Calculated properties

formula & space group & system & functional & result \\
\hline
trigonal Zr$_6$C$_2$N & P-31m & - & DFT (r2SCAN) & unit cell dimension a 5.736 Å; cell parameter along the c axis 5.386 Å; density ρ 6.335 g/cm^3; avg. NN distance r$_{NN}$ 2.289 Å \\
hexagonal La$_3$RhPd$_2$Ga$_3$ & P-62m & - & HISS+SOC & electronic DOS in a window of about ±0.2 eV centered on the Fermi energy 0.422 states/eV per atom \\
cubic Ta$_7$Ni & Pm-3 & - & r2SCAN+rVV10 & electronic DOS in a window of about ±0.2 eV centered on the Fermi energy 1.163 states/eV per atom \\
cubic PtAg$_3$ & Pm-3m & at 12 GPa & DFT (r2SCAN) & computed band-gap energy 0.00 eV \\